Simulation summary

## TiNi2Si6 (space group P-3m1, No. 164), under biaxial strain of -1% in the (0001) plane
GGA-PBEsol results
atomic volume: 13.8 Å^3/atom